DFT results

InSiTe3 [P-31m]
functional: HSE06+D3
magnetization M: 0.0 μB per atom

InSbSi2Te6 [P312, No. 149]
functional: r2SCAN+rVV10
magnetization M: 0.0 μB per atom

CaGe4O9 [P321, No. 150]
functional: r2SCAN
magnetization M: 0.0 μB per atom

BaHgSe2 [Pmc2_1, No. 26]
functional: r2SCAN
magnetization M: 0.0 μB per atom

Ca7Sn16TcO32 [Cm, No. 8]
functional: r2SCAN
magnetization M: 0.0 μB per atom

Zr4Cu2N [Fd-3m, No. 227]
functional: r2SCAN
magnetization M: 0.1 μB per atom

In2AlAsSe3 [Cm, No. 8]
functional: r2SCAN+rVV10
magnetization M: 0.0 μB per atom

RhSbS [P213]
functional: HSE06
magnetization M: 0.0 μB per atom

Nb5Se4 [I4/m]
functional: r2SCAN+rVV10
magnetization M: 0.0 μB per atom

Cs3Hg4 [Immm, No. 71]
functional: r2SCAN+rVV10
magnetization M: 0.0 μB per atom

ThNi2Si2 [I4/mmm, No. 139]
functional: PBEsol
magnetization M: 0.0 μB per atom

WCo [P6_3/mmc, No. 194]
functional: r2SCAN
remark: the magnetic order is undecided
magnetization M: 0.0 μB per atom

ZrGa2 [Cmmm, No. 65]
functional: r2SCAN
magnetization M: 0.0 μB per atom

Cu4ZrTe4 [P-43m]
functional: r2SCAN+rVV10
magnetization M: 0.0 μB per atom

YB12 [Fm-3m, No. 225]
functional: r2SCAN
magnetization M: 0.0 μB per atom

spinel ZnGa2O4 [Fd-3m, No. 227]
functional: PBEsol
magnetization M: 0.0 μB per atom

delafossite CuTaN2 [R-3m, No. 166]
functional: r2SCAN+rVV10
magnetization M: 0.0 μB per atom

BiIn7Se20 [Cm]
functional: r2SCAN+rVV10
magnetization M: 0.0 μB per atom

Sr4LaFe4CrO15 [Cm, No. 8]
functional: r2SCAN
magnetization M: 0.5 μB per atom

Gd12Nb3VO28 [C2/m, No. 12]
functional: r2SCAN
remark: the magnetic order is undecided
magnetization M: 0.0 μB per atom

WMo8 [I4/mmm]
functional: r2SCAN
magnetization M: 0.0 μB per atom

Ba8Sr23MgO32 [Pmmm, No. 47]
functional: PBE0
magnetization M: 0.0 μB per atom

SrAlSiH [P3m1, No. 156]
functional: r2SCAN
magnetization M: 0.0 μB per atom

Pb3SnO5 [P2_1, No. 4]
functional: r2SCAN+rVV10
magnetization M: 0.0 μB per atom

Ag2CdSiSe4 [I-42m, No. 121]
functional: r2SCAN+rVV10
magnetization M: 0.0 μB per atom

Cd2Ge2As3N [C2]
functional: r2SCAN+rVV10
magnetization M: 0.0 μB per atom

MgAl2As2 [R-3m, No. 166]
functional: r2SCAN
magnetization M: 0.0 μB per atom

SrMg2Cl6 [P-31m, No. 162]
functional: r2SCAN+rVV10
magnetization M: 0.0 μB per atom

NbW [Cmmm, No. 65]
functional: r2SCAN
magnetization M: 0.0 μB per atom

HfZr2Se6 [P-3m1, No. 164]
functional: r2SCAN
magnetization M: 0.0 μB per atom

Gd7FeSc8O16 [R-3m, No. 166]
functional: r2SCAN
remark: the magnetic order is undecided
magnetization M: 0.0 μB per atom

LiAl3As2Te2 [P-4m2, No. 115]
functional: r2SCAN
magnetization M: 0.0 μB per atom